Cu6Zn2Ge (P-1) by r2SCAN → theoretical band gap 0.00 eV
FeSbTe (P2_1/c) by r2SCAN → magnetization M 0.00 Bohr magnetons per atom